DFT results

- CdZn2Se2Te (P3m1), neutral cadmium monovacancy (V_Cd), supercell size: 24 atoms: hybrid DFT (HSE06) calculated widest band gap in the vicinity of the Fermi level 1.696 eV, calculated HOMO-LUMO gap 0.000 eV